First-principles data

Q: What does HSE06 give for Al2SiSe (I-42d, #122)?
A: The computed direct gap Eg^dir is 1.97 eV and the bandgap calculated with spin–orbit coupling (SOC) is 1.77 eV.

Q: What does HSE06 give for CaVSi4O11 (Pna21)?
A: The computed direct gap Eg^dir is 4.81 eV.

Q: What does HSE06 give for SnGeSe2 (P21/m, #11)?
A: The computed direct gap Eg^dir is 1.30 eV, the bandgap calculated with spin–orbit coupling (SOC) is 0.97 eV and the computed direct band gap with SOC is 1.29 eV.

Task: estimate the HSE06 result for Au2Am(SO4)4 (C2/m, #12).
Answer: computed direct gap Eg^dir 1.98 eV

Q: What does HSE06 give for Ho2HgO4 (C2/m) (remark: 4f levels left out)?
A: The computed direct gap Eg^dir is 3.76 eV, the bandgap calculated with spin–orbit coupling (SOC) is 3.66 eV and the computed direct band gap with SOC is 3.77 eV.

Q: What does r²SCAN+rVV10 give for C4H6N11NaO2 (C2/c, #15)?
A: The computed direct gap Eg^dir is 3.28 eV.

Task: estimate the HSE06 result for Al5P3Se3 (Pmm2, #25).
Answer: computed direct gap Eg^dir 1.75 eV and bandgap calculated with spin–orbit coupling (SOC) 1.67 eV

Q: What does HSE06 give for CuPdZr2F11 (C2/m)?
A: The computed direct gap Eg^dir is 0.44 eV.

Q: What does HSE06 give for C3H5BrCuN3S (P21/c, #14)?
A: The computed direct gap Eg^dir is 3.67 eV and the bandgap calculated with spin–orbit coupling (SOC) is 3.60 eV.

Task: estimate the HSE06 result for PbCdOF2 (Cmcm, #63).
Answer: computed direct gap Eg^dir 3.17 eV, bandgap calculated with spin–orbit coupling (SOC) 3.06 eV and computed direct band gap with SOC 3.06 eV

Q: What does HSE06 give for CsNa2Pu2Br7 (I4/mmm, #139)?
A: The computed direct gap Eg^dir is 1.01 eV.

Task: estimate the HSE06 result for C16H20N8O8Zn (P-1, #2).
Answer: computed direct gap Eg^dir 4.04 eV and bandgap calculated with spin–orbit coupling (SOC) 3.91 eV

Q: What does HSE06 give for K2HfSnTe4 (P2/m, #10)?
A: The computed direct gap Eg^dir is 0.49 eV, the bandgap calculated with spin–orbit coupling (SOC) is 0.31 eV and the computed direct band gap with SOC is 0.43 eV.

Task: estimate the HSE06 result for Na2CoF4 (Pbam).
Answer: computed direct gap Eg^dir 5.08 eV

Task: estimate the HSE06 result for C7H7N13O7 (P-1, #2).
Answer: computed direct gap Eg^dir 3.34 eV and bandgap calculated with spin–orbit coupling (SOC) 3.32 eV

Q: What does HSE06 give for Li4ZnFeO6 (C2, #5)?
A: The computed direct gap Eg^dir is 1.15 eV.

Task: estimate the HSE06 result for YbCrF6 (R-3, #148).
Answer: computed direct gap Eg^dir 4.69 eV

Task: estimate the HSE06 result for La2Mo2O9 (P1, #1).
Answer: computed direct gap Eg^dir 4.15 eV and bandgap calculated with spin–orbit coupling (SOC) 4.14 eV

Q: What does HSE06 give for ZrGeTe3Se (Cmc21, #36)?
A: The computed direct gap Eg^dir is 0.98 eV, the bandgap calculated with spin–orbit coupling (SOC) is 0.75 eV and the computed direct band gap with SOC is 0.79 eV.

Q: What does HSE06 give for NpOS (P4/nmm, #129)?
A: The computed direct gap Eg^dir is 0.43 eV.

Task: estimate the HSE06 result for KAuH2Cl8 (P-1).
Answer: computed direct gap Eg^dir 2.95 eV, bandgap calculated with spin–orbit coupling (SOC) 2.99 eV and computed direct band gap with SOC 3.00 eV

Q: What does HSE06 give for Eu2ClF3 (P-4m2, #115)?
A: The computed direct gap Eg^dir is 2.86 eV.

Q: What does HSE06 give for AgN2Br (Amm2, #38)?
A: The computed direct gap Eg^dir is 3.31 eV and the bandgap calculated with spin–orbit coupling (SOC) is 3.30 eV.

Task: estimate the HSE06 result for TlCuCoCl6 (P1).
Answer: computed direct gap Eg^dir 1.32 eV and bandgap calculated with spin–orbit coupling (SOC) 1.28 eV